DFT results

| Formula | System | Theory | Remark | Result |
|---|---|---|---|---|
| 4H-SiC (P63mc) with Al on 2.78% of the C sites (1.3×10²¹ cm⁻³) | periodic array of neutral dopants, site beside 4 Si (quasi-cubic), at the undoped r2SCAN lattice, site symmetry 3m, no spin-orbit coupling | TASK on r²SCAN geometries | not checked against measurements; another form is close in energy, and other methods may prefer it | calculated mean energy of the third-lowest minority-spin impurity band in the gap (above the valence band edge) 1.87 eV; calculated bottom of the third-lowest minority-spin impurity band in the gap (above the valence band edge) 1.56 eV; calculated top of the third-lowest minority-spin impurity band in the gap (above the valence band edge) 2.11 eV; filling of the third-lowest minority-spin impurity band in the gap 19 %; share on Al of the third-lowest minority-spin impurity band in the gap 20 %; share on Al's neighbors of the third-lowest minority-spin impurity band in the gap 32 % |
| 4H-SiC (P63mc) with In on 6.25% of the C sites (3.0×10²¹ cm⁻³) | periodic array of neutral dopants, site beside 4 Si (hexagonal), at the undoped r2SCAN lattice, site symmetry 3m, no spin-orbit coupling | TASK on r²SCAN geometries | not checked against measurements; another form is close in energy, and other methods may prefer it | calculated mean energy of the third-lowest minority-spin impurity band in the gap (above the valence band edge) 2.70 eV; calculated bottom of the third-lowest minority-spin impurity band in the gap (above the valence band edge) 2.18 eV; calculated top of the third-lowest minority-spin impurity band in the gap (above the valence band edge) 3.46 eV; filling of the third-lowest minority-spin impurity band in the gap 44 %; share on In of the third-lowest minority-spin impurity band in the gap 31 %; share on In's neighbors of the third-lowest minority-spin impurity band in the gap 26 % |